Calculations on Ca3MoO6 [C2/m] with r2SCAN shifted to the HSE06 gap yield a refractive index nb at 589 nm of 2.19, a n (λ = 589 nm, E at 17° to c) of 2.19 and an index of refraction at 50° to the a-axis for a wavelength of 589 nm of 2.25. Calculations on FeTaO4 [Pna21] with r2SCAN+U yield a formation energy of -2.6 eV per atom. Calculations on Ag8MnSe6 [Pmn21] with HSE06 hybrid DFT yield a calculated single-spin-channel band gap of 1.38 eV. With r2SCAN+rVV10, we obtain for Rb3GaS3 [C2/m] a Bader partial charge averaged over Rb sites of 0.81 e, a Bader partial charge averaged over Ga sites of 1.27 e and a Bader partial charge averaged over S sites of -1.23 e. With r2SCAN meta-GGA, we obtain for Mg3Ni2Rh [P-3m1] (remark: metallic, and in good metals electrons carry most of the heat) a Pugh's ductility index (B/G) of 1.72, a longitudinal sound velocity vL of 5.78 km s⁻¹, a S-wave velocity VS of 3.30 km s⁻¹, an average sound velocity of 3.67 km s⁻¹, a Debye temperature TD of 453 K and a minimum lattice thermal conductivity κ_min of 1.2 W/(m K). Calculations on FeV(PO4)2F2 [P-1] with r2SCAN+U yield an electric field gradient Vzz at P of -3.75 ×10²¹ V/m², a quadrupole asymmetry parameter for phosphorus of 0.66, an electric field gradient Vzz at F of 11.4 ×10²¹ V/m² and a quadrupole asymmetry parameter for fluorine of 0.26. With r2SCAN meta-GGA, we obtain for SrCuNb2O6F [I-4m2] a formation energy of -2.8 eV per atom. Calculations on Y4ZnSeS2 [P2/m] with r2SCAN meta-GGA yield a density of states at the Fermi level of 0.36 per eV per atom. With r2SCAN+rVV10, we obtain for NaGdSe2 [R-3m] a mean Bader basin volume V_Bader of Na of 9.5 Å^3, a mean Bader basin volume V_Bader of Gd of 17.3 Å^3 and a mean Bader basin volume V_Bader of Se of 37.8 Å^3. Calculations on Na3Fe2PdO6 [C2/m] with r2SCAN+U yield a Bader partial charge averaged over Na sites of 0.86 e, a Bader partial charge averaged over Fe sites of 1.88 e, a Bader partial charge averaged over Pd sites of 1.16 e and a Bader partial charge averaged over O sites of -1.25 e. Calculations on Zn7(SO4)2(OH)10 [P-1] with r2SCAN meta-GGA yield a mean Bader basin volume V_Bader of Zn of 9.7 Å^3, a mean Bader basin volume V_Bader of H of 2.0 Å^3, a mean Bader basin volume V_Bader of S of 3.5 Å^3 and a mean Bader basin volume V_Bader of O of 14.5 Å^3. With r2SCAN meta-GGA, we obtain for V2Pd4Pt3 [C2/m] a net magnetization of 0.0 μ_B/atom. With r2SCAN meta-GGA, we obtain for Ga5AlSn [P4/mmm] a Bader partial charge averaged over Ga sites of -0.16 e, a Bader partial charge averaged over Al sites of 0.72 e and a Bader partial charge averaged over Sn sites of 0.07 e. With r2SCAN meta-GGA, we obtain for the 121Sb Mössbauer spectrum of Zr6C4Sb [Cmcm] a δ(Sb) relative to InSb of 1.74 mm/s, a Sb quadrupole interaction eQV_zz of 2.66 mm/s, an electric field gradient Vzz at Sb of -6.06 ×10²¹ V/m² and a quadrupole asymmetry parameter for antimony of 0.63. With r2SCAN meta-GGA, we obtain for Zr5NbN6 [C2/m] an unscreened Drude plasma energy of 6.44 eV, a minimum principal-axis bare plasma energy ħω_p,min of 6.14 eV, a lowest plasmon energy of 3.45 eV, a photon-energy span of the clear window above the plasmon of 0.00 eV, a localized surface plasmon resonance quality factor −ε1/ε2 at 633 nm of 3.7 and a solar absorptance of an opaque sample of 15 %. Calculations on MnVSbO6 [Pbcn] with r2SCAN+U yield a bulk modulus of 151 GPa. With r2SCAN meta-GGA, we obtain for Z-phase CrNbN a d ln μ/d ln V of the magnetic moment μ of 5.73 and a bulk modulus under hydrostatic loading of 224 GPa. Calculations on CaCrF5 [C2/c] with r2SCAN+U shifted to the HSE06 gap yield a long-wavelength index of refraction of 1.47, a clamped-ion dielectric permittivity ε(∞) of 2.15, a refractive index at 589 nm of 1.48, a long-wavelength Δn of 0.038, a birefringence value (Δn) at λ = 589 nm of 0.040 and an Abbe value of 73. With r2SCAN + SOC, we obtain for NaCaRhH6 [F-43m] an energy separation of the spin-split valence bands of 25 meV and a conduction-band spin splitting of 0.00 meV. With r2SCAN meta-GGA, we obtain for Ni6Ge2B [P-62m] (remark: metallic, and in good metals electrons carry most of the heat) a Pugh's ductility index (B/G) of 2.77, a longitudinal sound velocity vL of 5.93 km s⁻¹, a S-wave velocity VS of 2.93 km s⁻¹, an average sound velocity of 3.29 km s⁻¹, a Debye temperature TD of 445 K and a minimum lattice thermal conductivity κ_min of 1.4 W/(m K). Calculations on SrLaCrSnO6 [Pc] with r2SCAN+U yield a Nv at 300 K of 1.8e+20 per cm³, an energy separation to the next valence band of the same spin of 0.00 eV and an energy offset to the valence-band maximum of the other spin channel of 1.16 eV. With r2SCAN meta-GGA, we obtain for Co3Ni12Ga [P4/mmm] a minimum Co–Ni interatomic distance of 2.46 Å, a shortest Ni–Ni bond length of 2.46 Å and a minimum Ni–Ga interatomic distance of 2.47 Å. With r2SCAN meta-GGA, we obtain for Hf4Rh3Zn [I4/mmm] a shear modulus G of 44.5 GPa, an elastic modulus of 121 GPa, a Poisson's ratio (μ) of 0.36, a ρ_calc of 12.8 g/cc, a bulk modulus under hydrostatic loading of 148 GPa and a universal anisotropy index A^U of 0.16. With r2SCAN+rVV10 shifted to the HSE06 gap, we obtain for NaReH2Cl8 [P-1] an index of refraction at 24° to the a-axis for a wavelength of 589 nm of 1.93, a refractive index at 589 nm in a direction 21° from the b axis of 2.07 and a n (λ = 589 nm, E at 29° to c) of 2.22.